Task: estimate the PBEsol on HSE06 geometries result for a scandium–oxygen defect pair (Sc(Al)–O(N)) in wurtzite AlN [#186] (charge 0, spin 1/2, about C1 symmetry, nucleus: Al with 3 N at 1.89 to 1.92 Å and 1 O at 1.96 Å, 2.94 Å from the atom with the most spin).
Answer: ²⁷Al quadrupolar coupling constant 8.85 MHz and net spin within the atom's Voronoi cell 0.170 electrons